Within DFT-HSE06, TaWMo2P4 (P3m1) (remark: doubtful: it includes the strain energy of another functional's geometry) is found to have a ΔH_f of -0.7 eV per atom. Within DFT-r2SCAN, Au7Ag6 (R-3m) is found to have a V/N of 19 Å³/atom. The (100) surface plane of BaCoTe2O8 (C2/m) (12.7 Å slab) was studied in HLE16, where its maximum atom-resolved spin moment equals 2.677 μ_B. Within vdW-DF2, As substituting for Ge in kesterite Cu2ZnGeS4 (I-4) (1 in 4) (remark: doubtful: it includes the strain energy of another functional's geometry) is found to have a ΔE_sub of 1.2 eV. The (110) surface plane of IrAu8 (I4/mmm) (18.2 Å slab) was studied in DFT (LDA), where its calculated electronic band gap equals 0.0 eV. Within DFT-r2SCAN, the (10-11) surface of hcp Ru (P63/mmc) (10.2 Å film) is found to have an electron work function of 5.0 eV. Experimentally, Ru (hexagonal close packed, P63/mmc) has a work function of 4.71 eV. A Ge_Al center (6-fold site) in θ-aluminum(III) oxide (C2/m) (site fraction 1/12) was studied in DFT-r2SCAN, where its a equals 11.94 angstrom, its b equals 2.942 angstrom, its length of lattice vector c equals 5.647 angstrom, its mean dopant–neighbour distance over the 6 closest atoms equals 2.083 angstrom and its per-atom volume change ΔV/V_0 equals 2.990 %. Cd substituting for Ga in BaZn3Ga4 (P4/mmm) (1 in 16) was studied in PET-OMat-S (machine-learned potential), where its ΔE_sub equals 0.2 eV. A Ge_Ta^{×} center in YTaGe (I4/mmm) (30-atom host supercell) was studied in DFT-PBEsol, where its DOS near E_F (about ±0.4 eV) equals 0.818 states/eV per atom. KYO2 (P6_3/mmc) was studied in N12-SX, where its calculated min. direct gap equals 5.854 eV. Ga substituting for Al in NiAl (I41/amd) (1 in 18) was studied in MS-B86bl (remark: doubtful: it includes the strain energy of another functional's geometry), where its ΔE_sub equals 0.4 eV. A Ge_Ga center in Sc2Pt2Ga (Immm) (site fraction 1/6) was studied in DFT-r2SCAN, where its ΔE_sub equals 0.3 eV. Ti2WGe2 (P4/mbm) was studied in DFT-PBEsol, where its DOS near E_F (about ±0.4 eV) equals 0.446 states/eV per atom. Within HISS+SOC, BaAlAs2O8 (P-3m1) is found to have a DOS near E_F (about ±0.4 eV) of 0.477 states/eV per atom. Ti5Re2Mo (Pmm2) was studied in DFT-PBEsol, where its bulk modulus K equals 176 GPa. A S_Te center (site 2 of 7) in HfPd3Te7Se (P3m1) (site fraction 1/21) was studied in r²SCAN+rVV10, where its a equals 3.970 angstrom, its length of lattice vector c equals 22.39 angstrom, its mean dopant–neighbour distance over the 3 closest atoms equals 2.479 angstrom and its per-atom volume change ΔV/V_0 equals -1.321 %. Within HSE12s, a neutral Ag vacancy (site 3 of 3) in PtAg5 (P4/mmm) (24-atom cell) is found to have a DOS near E_F (about ±0.4 eV) of 0.267 states/eV per atom. Within DD-r²SCANH+SOC, Ga5As4Sb (I-4m2) is found to have a calculated maximum bandgap in the neighbourhood of the Fermi energy of 0.785 eV and a calculated highest occupied to lowest unoccupied eigenvalue gap of 0.785 eV. Within DFT-HSE06, a V_Cs^{×} center in Cs2LiCoC6N6 (Fm-3m) (32-atom host supercell) (remark: doubtful: the run may have ended in a false, metastable or unconverged electronic or spin state) is found to have a calculated maximum bandgap in the neighbourhood of the Fermi energy of 4.882 eV, a calculated highest occupied to lowest unoccupied eigenvalue gap of 0.000 eV and a maximum atom-resolved spin moment of 0.462 μ_B. CuCoCl3Br (P1) was studied in DFT-PBEsol, where its DOS near E_F (about ±0.4 eV) equals 0.663 states/eV per atom, its arithmetic mean of the Voigt and Reuss shear moduli equals 5.30 GPa, its Hill-averaged Young's modulus equals 12.65 GPa, its maximum atom-resolved spin moment equals 2.506 μ_B, its Poisson's ratio from the Hill-averaged bulk and shear moduli equals 0.193 and its speed of sound (longitudinal, polycrystalline) equals 2.030 km s⁻¹. The (100) surface plane of Rh2In2Sn (P4/mbm) (10.6 Å slab) was studied in rev-vdW-DF2, where its calculated electronic band gap equals 0.0 eV. A Br_Se center in CdHg3SeTe3 (R3m) (site fraction 1/4) was studied in DFT (LDA) (remark: doubtful: it includes the strain energy of another functional's geometry), where its ΔE_sub equals -0.1 eV. Heusler Rh2CuSn (Fm-3m) was studied in DFT-PBEsol, where its DOS near E_F (about ±0.2 eV) equals 0.393 states/eV per atom and its mean Fermi speed equals 5.143 10⁵ m/s. The (010) surface plane of Zr2NiS4 (Cm) (7.3 Å slab) was studied in DFT (LDA), where its conduction band minimum below the vacuum level equals 4.2 eV.